elementary step SiH₃CH₃* → CH₃* + SiH₃* over the Si termination of NbSi₂(101̄2) in the presence of preadsorbed niobium (16.9 atoms/nm²), 1.53 nm² cell by optB88-vdW//rev-vdW-DF2 (remark: the same calculation in rev-vdW-DF2 missed its lab check on clean surfaces' barriers; the surface itself rearranges; the layer rearranges into a lower form than its reference; an adsorbed state may be short-lived; the layer is metastable; only an estimate, as no saddle converged) -> reverse activation barrier from the separately adsorbed products 0.90 eV
a-Hf₀.₅Zr₀.₅O₂/a-SiO₂ stack, O atom (bonded to 3 Zr at 2.00 to 2.22 Å; 2.2 Å from the defect's centre; 5.2 Å into the amorphous Hf0.5Zr0.5O2 from the interface) at an O vacancy (charge -2; 5.6 Å into the amorphous Hf0.5Zr0.5O2 from the interface) in a stack by PBEsol ΔSCF on HSE06 geometries (remark: atoms' shifts narrowly missed their lab check; one small model of the interface; includes a wider rearrangement of the stack) -> core-level O 1s binding-energy shift (relative to the mean line inside the amorphous Hf0.5Zr0.5O2 without the defect) -0.53 eV, initial-state part of the O 1s shift (relative to the mean line inside the amorphous Hf0.5Zr0.5O2 without the defect) -0.37 eV, final-state (screening) part of the O 1s shift (relative to the mean line inside the amorphous Hf0.5Zr0.5O2 without the defect) -0.16 eV
Pd diffusion along the Σ7 (21-30)[0001] symmetric tilt grain boundary in hcp Ru by r²SCAN (remark: this method missed its lab check) -> activation energy including any defect formation (along [0001]) 3.14 eV, activation energy including any defect formation (along [4-510]) 3.89 eV
inward diffusion of H at the stepped Rh(211) surface, 1.4 H atoms/nm², from its most stable site on the surface to that up to 2.15 Å deep by r²SCAN+rVV10 on rescaled rev-vdW-DF2 geometries (remark: the same calculation in rev-vdW-DF2 missed its lab check; the slab may have a lower magnetic state) -> overall barrier (without zero-point energy) 0.92 eV
Co(CO)₃(NO)/CoSi(100) adsorption system (Co/Si-terminated, 3.4 CO/nm² preadsorbed), 1.17 nm² cell by optB88-vdW//rev-vdW-DF2 (remark: the same calculation in rev-vdW-DF2 missed its lab check on clean surfaces; an adsorbed state may be short-lived; it may split as it lands) -> adsorption energy (negative if bound) -2.06 eV
Hf (P6₃/mmc), vacancy-assisted germanium migration, on Hf's site, paired with a vacancy of Hf by r²SCAN -> magnetic moment of Ge (in the lowest state) 0 μB, relaxation volume (in the lowest state) -17.8 Å³, shortest Ge-Hf distance (in the lowest state) 3.01 Å
interstitial H in amorphous Sn-Zn oxide (Sn:Zn = 2:1) by HSE (remark: a learned potential made the glass; not checked against measurements; some of its traps are shallow in r2SCAN, and may ionise in a larger cell) -> standard deviation over sites of the energy as a hydroxyl beside two trapped electrons less that as a hydride (charge -1) 0.60 eV
α-quartz SiO2 (P3221), Al on Si's site next to Hf on Si's site, charge 0, spin 1/2, about C1 symmetry, nucleus: O with 1 Si at 1.62 Å and 1 Al at 1.73 Å, 2.38 Å from the atom with the most spin by r²SCAN on HSE06 geometries (remark: HSE06, which gave the structure, may spread the hole too far) -> quadrupole coupling eQVzz/h of ¹⁷O 3.98 MHz, net spin on the atom (in its Voronoi cell) 0.293 electrons
hexagonal BN, point defect Al_B, net spin 1 μB at charge -1 and 0 μB at charge -2 by r²SCAN + one-dimensional multiphonon theory with HSE06 coupling (remark: one charge is never the lowest (negative U); the repulsion is overstated; such values missed their lab check badly, and real capture can be far faster) -> direct multiphonon capture cross-section at 300 K (electron capture at charge -1) 1.4e-21 cm²
single phosphorus atom on a pristine suspended single-layer 1H-WSe₂ membrane, at the transition state for passing through by r²SCAN+rVV10 (remark: bonds of the sheet break open) -> distance from the sheet's mid-plane 0.01 Å, Bader charge of P -0.27 e, magnetic moment in the PAW sphere of P 0.04 μB, shortest distance from the guest P to the sheet's W 2.26 Å, shortest distance from the guest P to the sheet's Se 2.32 Å, largest displacement of an atom of the sheet 0.72 Å
vacant O site in amorphous In–Ga–Zn oxide (In:Ga:Zn = 3:1:1), 168-atom sample no. 3 by HISS + transition-state theory with r²SCAN prefactors (remark: a learned potential made the glass; not checked against measurements) -> log10 of the defect's diffusivity in cm²/s (at 100 °C, Fermi level at the conduction band minimum, with trapping at charge 0) -22.5
hexagonal La2O3 (P-3m1), Ni on La's site, charge 0, spin 3/2, about C3v symmetry, nucleus: O with 1 Ni at 1.94 Å and 3 La at 2.35 Å, 1.94 Å from the atom with the most spin by HSE -> net p spin on the atom (in its PAW sphere) 0.137 electrons
rhombohedral LaAlO₃, Bi dopant on an Al site, charge +2, atom: Al with 6 O at 1.86 to 1.91 Å, 3.9 Å from the defect by PBEsol ΔSCF on r²SCAN geometries (remark: such values missed their lab check, which had only other elements) -> core-level Al 2p binding-energy shift (relative to the perfect crystal) 0.23 eV
oxygen vacancy (V_O) close to the interface between amorphous Al₂O₃ and amorphous SiO₂, 5.2 Å into the amorphous Al2O3 from interface 1, total charge 0, reaction: among the atoms of the O vacancy + H2, a step that breaks Al-O, Al-H, Al-H, Al-O, Al-H and Al-O and forms Al-O, Al-O, Al-O and Al-H by RPBE (remark: one path at one site in one model; a more direct path may be much lower; the climb out of an intermediate well exceeds this barrier; more than one step, with one saddle converged; the products have a lower arrangement; the end differs between HSE06 and r2SCAN; not checked against measurements) -> reverse barrier 0.25 eV
five-coordinate site of α-AlF₃(011̄2), ligand transfer F* + Ga(NMe2)3 → NMe2* + GaF(NMe2)2, which hands NMe2 to a top Al atom (originally bonded to 5 F), 1.92 nm² cell by HSE06-D3(BJ)//r²SCAN+rVV10 (remark: r2SCAN+rVV10 missed its lab check on barriers; a higher saddle may lie on the way; a lower path may exist; other bonds change too; the saddle may be that of another motion) -> overall barrier (largest rise from any state to a later one, desorption included) 3.86 eV
Ta₄N₃ (I4/mmm), H bound to the N vacancy, the lowest of the inequivalent N sites, H next to 6 Ta, including the vacancy's formation, H taken from H2 gas, removed N referred to the pure element by RPBE on rescaled r²SCAN geometries (remark: not checked against measurements; a site further from the vacancy may bind it more) -> solution energy (without zero-point energy) 1.33 eV, solution energy (with zero-point energy from r2SCAN) 1.37 eV
a-In-Ga-O (cation ratio In:Ga = 2:1), O atom (neighbours Ga at 1.91 Å (which has 5 O), In at 2.04 Å (5 O), In at 2.07 Å (5 O); 3.92 Å from the defect) at an O vacancy (charge +2; the missing O was bonded to 3 In and 1 Ga; nearest metals Ga at 1.8 Å, In at 2.1 Å, In at 2.1 Å, In at 2.6 Å and Ga at 3.8 Å) by r²SCAN with a full core hole (remark: such values missed their lab check; a learned potential made the glass; includes a lasting rearrangement of the glass) -> shift of the onset of the O K-edge absorption (relative to the same atom without the defect) -0.10 eV, shift of the centroid of the O K-edge absorption (relative to the same atom without the defect) 0.09 eV
bilayer of H-MoSTe (Te-Mo-S from the bottom) on H-MoSTe (S-Mo-Te from the bottom) in AbA BcB stacking, sites lettered from the bottom, anions in capitals by rev-vdW-DF2 with spin-orbit coupling (remark: not checked against measurements) -> valence band maximum relative to the vacuum above (at Γ) -6.107 eV, share of the valence band maximum on layer 1 from the bottom 39 %, share of the valence band maximum on layer 2 from the bottom 61 %, conduction band minimum relative to the vacuum above (at 0.59 of the way from Γ to K) -5.186 eV, share of the conduction band minimum on layer 1 from the bottom 58 %, share of the conduction band minimum on layer 2 from the bottom 42 %
Ga₃AlP₄ (P4̄3m), point defect Cd_Ga, an ordered alloy by r²SCAN with HSE06 band edges (remark: may be too deep; only probably shallow; this method missed its lab check) -> transition level above valence band (0/-1) 0.18 eV, transition level below conduction band (0/-1) 2.11 eV
a Si dangling bond (backed by two O and one Si) near the interface of SiO2 on Si0.75Ge0.25(110) strained to Si, 1.4 Å into the amorphous SiO2 from interface 1, total charge 0, reaction: Si• + H2S → Si-SH + H by LC-ωPBE (remark: one path at one site in one model; the bonds that change differ from those named; the released atom ends up bonded, not free; an end point may not be fully relaxed; the path dips below its start; not checked against measurements) -> reaction energy (final less initial state) -1.37 eV
monoclinic HfO₂ (P2₁/c), point defect Pd_Hf, charge -3, spin 1/2, about C1 symmetry, nucleus: Pd with 4 O at 2.09 to 2.26 Å, part of the defect and with the most spin by HSE (remark: transition-metal guests' couplings missed their lab check; the orbital term is left out, and may be large) -> isotropic ¹⁰⁵Pd hyperfine coupling a 143 MHz, axial ¹⁰⁵Pd hyperfine coupling b (A∥ = a + 2b) 44.1 MHz
a-In-Zn-O (cation ratio In:Zn = 1:5), interstitial H (charge 0; as H on metal; nearest metals Zn at 1.7 Å, Zn at 2.2 Å, Zn at 2.6 Å, In at 2.6 Å and Zn at 2.6 Å) by HSE (remark: not checked against measurements; a learned potential made the glass) -> energy relative to the mean of the two neighbouring charge states (positive if this form is never stable, counting only the hydride at -1) 2.44 eV
gas-phase dissociation WHEt5 → WEt5 + H by ωB97M-V//ωB97X-D3(BJ) (remark: not checked against measurements) -> bond dissociation energy at 0 K 2.14 eV
amorphous ZrF4, ligand transfer F* + TiCl4 → Cl* + TiFCl3, which hands Cl to a top Zr atom (originally bonded to 6 F), 1.39 nm² cell by rev-vdW-DF2//r²SCAN+rVV10 (remark: r2SCAN+rVV10 missed its lab check on barriers; a higher saddle may lie on the way; one site of one small amorphous model) -> activation barrier (from the adsorbed state) 0.03 eV, transition-state energy (relative to the separated reactants) -0.29 eV, reverse barrier (from the adsorbed products) 0.00 eV, overall barrier (largest rise from any state to a later one, desorption included) 0.39 eV